DFT results

[OFR2] Pd5Se (C2/m, monoclinic), (100) face, 7.7 Å slab (remark: doubtful: it includes the strain energy of another functional's geometry): surface energy = 0.74 J m⁻²